Calculated properties

## (111) surface of iridium with 25% of its fcc hollows occupied by oxygen in a 2×2 superstructure, surface Ir atom (bonded to 9 Ir, and to O of the adsorbate; 1.2 Å below the adsorbate-free surface's top heavy atom; one of 2 alike) beside reacted EtCOOH (split into C3H5O (on Ir and O) and OH (on Ir)), coverage 0.98 per nm²
r2SCAN ΔSCF on r2SCAN+rVV10 geometries results
remark: its lab check passed, but had no case like this; other products may be lower
core-level Ir 4f7/2 binding energy (from the Fermi level, calibrated to one measured line): 60.75 eV
core-level Ir 4f7/2 binding-energy shift (relative to the substrate's own line): -0.06 eV
initial-state part of the Ir 4f7/2 shift (relative to the substrate's own line): -0.08 eV
final-state (screening) part of the Ir 4f7/2 shift (relative to the substrate's own line): 0.02 eV